Computed values

With r2SCAN+rVV10, we obtain for γ′-Co4N a volume of 10.1 Å³ per atom. Calculations on V3Pd6ZnCd2 (Cmmm) with r2SCAN yield a spin polarisation near the Fermi level of 34.09 % and a largest spin moment on one atom of 1.559 μB. With SG4, we obtain for Cu3Sn4 (C2/m) a volume of 19.2 Å³ per atom. Calculations on CdZnSi2Sb4 (I-4) with LDA (remark: doubtful) yield an electron effective mass of 0.04 electron masses. Calculations on TaVIr2O8 (Immm) with PET-OMat-S (machine-learned potential) yield a volume of 11.3 Å³ per atom. With r2SCAN, we obtain for SrTeF6 (Fm-3m) a formation energy of -2.92 eV per atom. Calculations on Ba6ZrSe5S3 (Fmm2) with HSE06 (remark: doubtful: it includes the strain energy of another functional's geometry) yield an energy of mixing from Ba6ZrS8 and Ba6ZrSe8 in the Fm-3m structure of 9.378 meV/atom. With HISS, we obtain for cubic SnO2 (Pa-3) a computed smallest direct gap of 4.238 eV. Measurements on SnO2 (tetragonal, P42/mnm) find a band gap of 3.54 eV (300 K). Calculations on MgHfN2 (I41/amd) (+1.2% uniaxial strain along [100]) with r2SCAN yield a volume of 11.1 Å³ per atom. With PBEsol+SOC, we obtain for full-Heusler CrCo2Al (biaxially strained by -1% in the (001) plane) a computed band gap of 0.00 eV. When unstrained CrCo2Al (L2_1, Fm-3m) is measured, the band gap is 0 eV (metallic, no gap). With HISS+SOC, we obtain for BaY3Al8 (P3m1) a density of states within about 0.4 eV of the Fermi level of 0.435 states/eV per atom. With PET-OMAD-S (machine-learned potential), we obtain for CaIn2Sn2 (P-3m1) a formation energy of -0.30 eV per atom.